Computed values

Within r2SCAN on HSE06 geometries, Os$_{Mg}$ in periclase (MgO) (charge +2, spin 1, about D4h symmetry, nucleus: Mg with 6 O at 2.04 to 2.17 Å, 3.04 Å from the atom with the most spin, mean of 8 alike) (remark: the isotropic part lacks core polarization) is found to have an isotropic hyperfine constant a(²⁵Mg) of -1.09 MHz and an anisotropic ²⁵Mg hyperfine coupling constant b (A∥ = a + 2b) of -0.18 MHz.